DFT results

At the r2SCAN level, BaSrCa5Bi2SiO6 in Fmm2 shows an enthalpy of formation of -2.6 eV/atom. According to an independent-particle absorption spectrum (r2SCAN, shifted to HSE06's gap), As$_{8}$Ga$_{32}$NP$_{23}$ in P-42m (gap: HSE06, wavelength: 589, thickness: 500) has a calculated blueshift of the optical absorption onset from the electronic band gap of 0.27 eV, an index of refraction n for 589 nm light of 3.33 and a Δn at 589 nm of 0.002.